DFT results

formula; space group; system; theory; remark; result; observed
RuPd2NiGe2; P-4m2, No. 115; -; HSE06 hybrid DFT; -; density of states within about 0.2 eV of the Fermi level 0.481 states/eV per atom; -
AuGaSn; F-43m, No. 216; -; HSE06 hybrid DFT; -; "density of states within about 0.2 eV of the Fermi level 0.287 states/eV per atom; mean Fermi velocity 12.50 10⁵ m/s"; -
PtNi2Zn; I-4m2, No. 119; -; rMS-RPBEl; -; "density of states within about 0.2 eV of the Fermi level 0.740 states/eV per atom; mean Fermi velocity 3.117 10⁵ m/s; spin polarisation near the Fermi level -60.45 %; largest spin moment on one atom 0.831 μB"; -
PrAuSn; P63mc, No. 186; -; DFT (PBEsol); -; "density of states within about 0.2 eV of the Fermi level 2.525 states/eV per atom; spin polarisation near the Fermi level 94.13 %; largest spin moment on one atom 1.982 μB"; -
MnCo5As; P4/mmm, No. 123; -; HSE06 hybrid DFT; -; "density of states within about 0.2 eV of the Fermi level 0.403 states/eV per atom; spin polarisation near the Fermi level -30.37 %; largest spin moment on one atom 4.015 μB"; -
Au2Br3Cl; Pm; at 4 GPa; HSE06+D3(BJ); doubtful: the run may have ended in a false, metastable or unconverged electronic or spin state; density of states within about 0.2 eV of the Fermi level 0.422 states/eV per atom; -
L12-ordered CoPt3; -; +3% biaxial strain in the (001) plane; DFT (PBEsol); -; "density of states within about 0.2 eV of the Fermi level 1.436 states/eV per atom; mean Fermi velocity 3.044 10⁵ m/s; spin polarisation near the Fermi level -42.84 %; largest spin moment on one atom 1.984 μB; energy relative to the unstrained cell 23.64 meV/atom; mean in-plane stress, positive in tension 8.304 GPa"; unstrained CoPt3 (Cu3Au type, Pm-3m): ordered moment = 1.64 μB (for Co, atomically ordered)
TaMo3; Cmcm, No. 63; -; r2SCAN+SOC; -; density of states within about 0.2 eV of the Fermi level 0.460 states/eV per atom; -
Sr2Zn4GaSnGe2; Amm2, No. 38; -; OFR2; -; density of states within about 0.2 eV of the Fermi level 0.195 states/eV per atom; -
YTiNbIr2; I-4m2, No. 119; -; HSE06 hybrid DFT; -; density of states within about 0.2 eV of the Fermi level 0.510 states/eV per atom; -
CaAuAl6; P4/mmm, No. 123; -; LAK; -; density of states within about 0.2 eV of the Fermi level 0.157 states/eV per atom; -
CaRh3Sn2; P6mm, No. 183; -; DFT-LDA; doubtful; density of states within about 0.2 eV of the Fermi level 0.497 states/eV per atom; -
TiCo2Ge; Fm-3m, No. 225; -; DFT-LDA; -; "density of states within about 0.2 eV of the Fermi level 0.904 states/eV per atom; mean Fermi velocity 1.869 10⁵ m/s; spin polarisation near the Fermi level -16.27 %; largest spin moment on one atom 0.712 μB"; -
CaLaSi2; Pmc21, No. 26; -; LDA (VWN); -; density of states within about 0.2 eV of the Fermi level 0.736 states/eV per atom; -
CaAuLi; Imm2, No. 44; -; LAK; -; density of states within about 0.2 eV of the Fermi level 0.439 states/eV per atom; -
BaLaSi2Ge2; P-3m1, No. 164; on the lattice of BaLaAl2Ge2; DFT (PBEsol); -; "density of states within about 0.2 eV of the Fermi level 0.536 states/eV per atom; Drude plasma energy (mean over directions) 4.649 eV; Drude plasma energy (in the basal plane) 5.204 eV; Drude plasma energy (along c) 3.270 eV; resistivity times mean free path, ρλ (mean over directions) 14.44 10⁻¹⁶ Ω m²; resistivity times mean free path, ρλ (in the basal plane) 12.14 10⁻¹⁶ Ω m²"; -